According to HSE, YGa12 [Fm-3m] has an electronic DOS in a window of about ±0.4 eV centered on the Fermi energy of 0.140 states/eV per atom.
At the GGA-PBEsol level, SrMoFeP2 [I-4m2] (spins 120° spiral) shows an electronic DOS in a window of about ±0.4 eV centered on the Fermi energy of 0.718 states/eV per atom, a highest spin moment of any atom of 1.688 μB and a relative energy ΔE (FM start = 0) of 8.731 meV per Fe atom.
According to GGA-PBEsol, In2Ga5PSb6 [R3m] (on the lattice of In2Ga5PAs6) has an electronic DOS in a window of about ±0.4 eV centered on the Fermi energy of 0.089 states/eV per atom.
According to r²SCAN, Hf3W2Se9Te [P3m1] has an electronic DOS in a window of about ±0.4 eV centered on the Fermi energy of 0.266 states/eV per atom.
According to MVS, PuRu2Si2 [Fmmm] (+3.6% biaxial strain in the (001) plane, other dimensions held) (remark: not the ground state) has an electronic DOS in a window of about ±0.4 eV centered on the Fermi energy of 0.526 states/eV per atom and a highest spin moment of any atom of 4.912 μB.
At the MS0 level, Nb2MoReSe8 [P3m1] (on the lattice of Nb2MoReS8) shows an electronic DOS in a window of about ±0.4 eV centered on the Fermi energy of 0.519 states/eV per atom, a spin polarisation near the Fermi level of 6.65 % and a highest spin moment of any atom of 0.356 μB.
At the r2SCAN+SOC level, TaNb2Mo2W6 [Cm] (-2% biaxial strain in the (100) plane) shows an electronic DOS in a window of about ±0.4 eV centered on the Fermi energy of 0.414 states/eV per atom.
According to GGA-PBEsol, Ti12HfIn3 [Imm2] (at 3 GPa) has an electronic DOS in a window of about ±0.4 eV centered on the Fermi energy of 1.183 states/eV per atom.
According to rev-vdW-DF2, V2Pt3S4Se6 [P3m1] has an electronic DOS in a window of about ±0.4 eV centered on the Fermi energy of 0.488 states/eV per atom, a spin polarisation near the Fermi level of 64.69 % and a highest spin moment of any atom of 1.327 μB.
At the optB88-vdW level, Ti5Ir6Al [Immm] shows an electronic DOS in a window of about ±0.4 eV centered on the Fermi energy of 0.673 states/eV per atom.
According to PBEsol+SOC, PdNi6Co3Sn2 [P-3m1] has an electronic DOS in a window of about ±0.4 eV centered on the Fermi energy of 1.378 states/eV per atom, a highest spin moment of any atom of 1.735 μB and a largest single-atom μ_orb (magnitude) of 0.130 μB.
At the DFT-LDA level, NbMo3Se6Te2 [P3m1] (at 6 GPa) shows an electronic DOS in a window of about ±0.4 eV centered on the Fermi energy of 0.299 states/eV per atom.
At the TPSS level, ordered Hf0.75Ti0.25TaSi [Amm2] (-3% uniaxial strain along [010]) shows an electronic DOS in a window of about ±0.4 eV centered on the Fermi energy of 0.487 states/eV per atom.
At the GGA-PBEsol level, Ti3VO8 [Immm] (+1.5% biaxial strain in the (100) plane, other dimensions held) shows an electronic DOS in a window of about ±0.4 eV centered on the Fermi energy of 0.314 states/eV per atom, a spin polarisation near the Fermi level of 79.34 %, a highest spin moment of any atom of 0.835 μB, a strain energy of 6.142 meV/atom and an avg. in-plane stress (+ = tension) of 6.627 GPa.
At the vdW-DF-cx level, SnNb3Se6Te2 [P3m1] (at 4.5 GPa) shows an electronic DOS in a window of about ±0.4 eV centered on the Fermi energy of 0.573 states/eV per atom.
According to GGA-PBEsol, Cu2HgSnS4 [Aem2] has an electronic DOS in a window of about ±0.4 eV centered on the Fermi energy of 0.254 states/eV per atom and an energy relative to the I-42m ordering of 62.32 meV/atom.